Compound  System  Functional  Mean Ir-H nearest-neighbour distance for bonds between added atoms and the substrate [Å]
face-centred cubic iridium (110) surface carrying one hydrogen adatom per surface cell  simulation cell covering 125 Å² of surface  DFT (r2SCAN)  1.59